First-principles data

Calculations on a Zn atom (with a share of the trapped electrons; neighbours O at 2.00, 2.04 and 2.13 Å; nearest metal Ga at 2.60 Å; 1.6 Å from the defect) at an O vacancy (charge 0; the missing O was bonded to 1 Ga and 2 Zn; nearest metals Ga at 1.5 Å, Zn at 1.6 Å, Zn at 2.5 Å, Ga at 3.2 Å and Ga at 3.5 Å) in amorphous Ga-Zn oxide (Ga:Zn = 5:1) with HSE06 ΔSCF on r2SCAN geometries (remark: not checked against measurements; a learned potential made the glass) yield a Zn 2p core-level shift (CLS) from the mean Zn binding energy in the pristine film of 0.05 eV.
Calculations on one C atom captured by the Pt monovacancy in PtAl2 (platinum dialuminide) in Fm-3m with r2SCAN (remark: not checked against measurements; the lowest interstitial has a host atom off its site, which may take a high barrier to reach; in the undisturbed crystal it would dissolve less, bind to vacancies more strongly and perhaps move faster) yield a common logarithm of the vacancy content per matrix atom that puts half of the C in C–vacancy complexes at 100 °C of -30.3, a common logarithm of the vacancy content per matrix atom that puts half of the C in C–vacancy complexes at 400 °C of -16.7 and a common logarithm of the vacancy content per matrix atom that puts half of the C in C–vacancy complexes at 800 °C of -10.4.
Calculations on those unreacted N-H bonds that were held in place (22 per cell) around the step N-MoCl4* + NH3 → N-MoCl3(NH2)* + HCl (earlier: MoCl5 binds at N-H and loses Cl as HCl; one surface proton had also moved) on β-phase Si3N4 (0001) surface with areal densities of 6.0 NH2/nm² and 6.0 NH/nm² (cell area 1.5 nm²) with finite-field PBEsol (remark: not checked against measurements; each bond is taken as a local mode) yield a total IR int. of their str. modes (before step, out-of-plane E-field) of 266 km/mol.
With LDA, we obtain for Sc,Cl-codoped polar orthorhombic Hf0.5Zr0.5O2 (Pca2₁) with Sc on 6.25% of cation sites and Cl on 3.12% of anion sites (zero pressure, one Hf15Zr15Sc2O62Cl2 SQS) (remark: not checked against measurements) a Hill average of the bulk modulus, KH of 216 GPa and a shear modulus (Voigt–Reuss–Hill average) of 108 GPa.
Calculations on Re_Si at the perfect screw dislocation in Si (silicon) in Fd-3m (Burgers vector 1/2⟨110⟩, line along ⟨110⟩, core structure: glide set, reconstructed with a double period, one defect per 15.4 Å of line) with r2SCAN (remark: this method missed its lab check) yield a binding energy to the dislocation (positive = attractive) at a Fermi level 0.21 eV above the VBM of 0.90 eV and a binding energy to the dislocation (positive = attractive) at a Fermi level 0.57 eV above the VBM of 0.86 eV.
Calculations on the W_Hf–Ga_Hf pair in ordered Hf0.5Zr0.5O2 in Pc (polar orthorhombic phase, Hf and Zr in alternate (001) planes, charge 0, spin 1/2, about C1 symmetry, nucleus: Ga with 6 O at 1.93 to 2.25 Å, part of the defect, 3.71 Å from the atom with the most spin) with DD-PBE0 on HSE06 geometries yield an e²qQ/h for ⁶⁹Ga of 9.48 MHz and an integrated spin magnetization in the atom's Voronoi volume of 0.000 electrons.
With LAK on r2SCAN geometries, we obtain for a Zn atom (bonded to 4 O; 3.86 Å from the defect) at interstitial H (charge -1; as a hydroxyl; nearest metals Zn at 2.2 Å, Zn at 2.3 Å, Zn at 2.4 Å, Zn at 2.5 Å and Zn at 2.8 Å) in amorphous Ga-Zn mixed oxide with a molar Ga-to-Zn ratio of 1:1 (remark: such values missed their lab check; a learned potential made the glass; metals trap two of the electrons; includes a lasting rearrangement of the glass) a ⁶⁷Zn NMR quadrupolar coupling parameter C_Q of -18.0 MHz.
With HSE06, we obtain for the Sn_Si–S_O pair in alpha-quartz silica (charge +3, spin 1/2, about C1 symmetry, nucleus: O with 1 S at 1.55 Å and 1 Si at 1.75 Å, 1.55 Å from the atom with the most spin) an a_iso(¹⁷O) of -18.2 MHz, an electron–nuclear dipolar coupling constant T for ¹⁷O (A∥ = A_iso + 2T) of -25.7 MHz, an e²qQ/h for ¹⁷O of -8.19 MHz, an electric field gradient asymmetry parameter of 0.38, an integrated spin magnetization in the atom's Voronoi volume of 0.141 electrons and a s-orbital spin population in the atom's PAW sphere of 0.003 electrons.
With PBEsol, we obtain for the band of the in-plane vibration of H bonded to three Mo (the lower in wavenumber of 2 such; one mode per cell) at the reacting site before the step F* + H* → HF (earlier: HF dissociates at a bond to H) on bare Mo(110) surface (cell area 1.1 nm²) (remark: not checked against measurements) an IR intensity per cell with the field normal to the surface of 0.3 km/mol.
With r2SCAN ΔSCF, we obtain for the Si_Ge–Ga_Ge pair in rutile germanium dioxide (charge -1, atom: Ga with 6 O at 1.95 Å, part of the defect) (remark: such values missed their lab check, which had only other elements) a ΔEB(Ga 2p) relative to Ga_Ge (q = -1) of 0.07 eV, an initial-state Ga 2p binding-energy shift with respect to the Ga_Ge defect with charge -1 of 0.06 eV and a final-state relaxation contribution to the Ga 2p BE shift (reference: Ga on the Ge sublattice at charge -1) of 0.01 eV.
Calculations on the ligand transfer F* + SiF3Cl → Cl* + SiF4, which hands Cl to a top Ga atom (originally bonded to 3 F and 2 O) on (010) surface of fluorinated β-Ga2O3, 11.6 F atoms/nm² (1.37 nm² surface cell) with rev-vdW-DF2//r2SCAN+rVV10 (remark: not checked against measurements; the ligand ends on another atom; the surface is metastable, as it has a lower form) yield a reaction energy at infinite separation of both reactants and products of -0.85 eV.
With rev-vdW-DF2, we obtain for an ordered monolayer of the amine C6H7N (R-NH2 → RNH2*, R = phenyl) on bare Cu(110) (3.19 molecules per nm², 2 per cell) an average number of bonds to the surface of 1 per molecule and a bond length ⟨r(N_mol–Cu_surf)⟩ of 2.12 Å.
Calculations on the transition state for the gas-phase ligand-exchange reaction WOF4 + SiH2Cl2 → WH(O)F3 + SiHCl2F (on the singlet potential energy surface) with ωB97X-V yield an absolute value of the imaginary frequency of 72 cm-1, a W–Si bond length (additional bond between the reactants) of 3.02 Å, an order of the additional tungsten-silicon bond between the two reacting species from Mayer analysis of 0.18 and a Hirshfeld fragment charge (first reactant) of 0.01 e.
Calculations on BaTiO3 (barium titanate) in P4mm (tetragonal perovskite, uniaxial tension along [111], other stresses relaxed) with r2SCAN (remark: in r2SCAN the structure is unstable, or nearly so, even before it's strained) yield a true stress σ at a tensile strain of 8.1% of 11.9 GPa.
With PBEsol on rescaled r2SCAN geometries, we obtain for one Cl atom captured by the Ru monovacancy in RuTi in Pm-3m (Cl with 4 Ti and 1 Ru neighbors) (remark: not checked against measurements) a binding energy of interstitial chlorine to the vacancy excluding ZPE (positive for attraction) of 4.61 eV and a Cl–vacancy binding energy (relative to interstitial Cl, positive for attraction, with r2SCAN ZPE correction) of 4.64 eV.
With r2SCAN, we obtain for substitutional Bi on the As site at the As-core 90° Shockley partial in GaAs (gallium arsenide) in F-43m (Burgers vector 1/6⟨112⟩, line along ⟨110⟩, glide plane (111), core structure: glide set, with the double-period reconstruction, one defect per 16.0 Å of line) (remark: this method missed its lab check in Si) a binding energy to the dislocation (positive = attractive) at a Fermi level 0.2 eV above the VBM of 0.54 eV and a binding energy to the dislocation (positive = attractive) at a Fermi level 0.82 eV above the VBM of 1.04 eV.